Simulation summary

optB86b-vdW on r2SCAN geometries predicts that Sc on Ru's site in RuTi [Pm-3m] (remark: not checked against measurements; may not be converged with the cell's size) has a defect formation energy of dissolved Sc, chemical potentials fixed by bulk Sc and bulk Ru of 2.48 eV.

optB86b-vdW on r2SCAN geometries predicts that Ni<sub>Ru</sub> in ruthenium monosilicide [Pm-3m, no. 221] (rich limits set by the pure elements or spontaneous vacancies, ignoring other compounds) (remark: not checked against measurements) has a solution energy of Ni under Ru-rich conditions, relative to bulk Ni of 0.78 eV and a solution energy of Ni under Si-rich conditions, relative to bulk Ni of 0.18 eV.

DFT-r2SCAN predicts that the V_Ni–S complex in dinickel silicide [Pnma, no. 62] (the lowest of the inequivalent Ni sites, S next to 8 Ni, one Si atom moved from its own site to a site of Ni, including the vacancy's formation, S taken from H2S with release of H2, removed Ni referred to the pure element) (remark: not checked against measurements) has a solution energy without ZPE correction of 3.44 eV and a solution energy E<sub>sol</sub> including zero-point energy of 3.36 eV.

DFT-r2SCAN gives an extra Ir atom in borosilicate glass with four B to 15 Si (charge +1, Fermi level at mid-gap, mean over cells' lowest sites) (remark: not checked against measurements; the glass is a bond-switching model) a dissolution energy relative to bulk Ir of 5.90 eV and a formation energy with μ_Ir set to the energy of an isolated Ir atom of -1.20 eV.

PBEsol on r2SCAN geometries gives Os on Mo's site in MoSi2 [I4/mmm] (rich limits set by the pure elements or spontaneous vacancies, ignoring other compounds) (remark: not checked against measurements; may not be converged with the cell's size) a solution energy of Os under Mo-rich conditions, relative to bulk Os of 0.87 eV and a solution energy of Os under Si-rich conditions, relative to bulk Os of -0.93 eV.

PBEsol on rescaled r2SCAN geometries predicts that P trapped at a vacancy of Al in OsAl [Pm-3m] (P next to 8 Os and 6 Al, including the vacancy's formation, P taken from PH3 with release of H2, removed Al referred to the pure element) (remark: not checked against measurements) has a solution energy without ZPE correction of -0.06 eV and a solution energy including r2SCAN zero-point energy of -0.25 eV.

RPBE on rescaled r2SCAN geometries gives the V_Ti–Cl complex in titanium disilicide [Cmcm, no. 63] (Cl next to 8 Si, including the vacancy's formation, Cl taken from HCl with release of H2, removed Ti referred to the pure element) (remark: not checked against measurements) a solution energy without ZPE correction of 6.64 eV and a solution energy including r2SCAN zero-point energy of 6.63 eV.

optB86b-vdW on r2SCAN geometries predicts that Bi on V's site in V2AlC [P63/mmc] (remark: not checked against measurements) has a defect formation energy of dissolved Bi, chemical potentials fixed by bulk Bi and bulk V of 6.22 eV.